First-principles data

| compound | space group | system | theory | remark | distance from the Pb atom to its nearest neighbour, Se (charge 0) [Å] | displacement of the Pb atom from the lattice site (charge 0) [Å] |
|---|---|---|---|---|---|---|
| 2H-tungsten diselenide | P6_3/mmc, hexagonal | Pb on the W site | r2SCAN+rVV10 | this charge state isn't settled | 2.70 | 0.08 |